crystal  system  functional  remark  energy of the segregated solute minus that of the solute on a substitutional site in bulk IrAl [eV]
substitutional Ir on the Al site at the Σ3 (111)[1-10] symmetric tilt grain boundary of CsCl-type IrAl  substituting on the most compressed Al site, one antisite atom per 0.62 nm²  r2SCAN meta-GGA  not checked against measurements; the antisite atom relaxes over 1 Å off that site  -1.79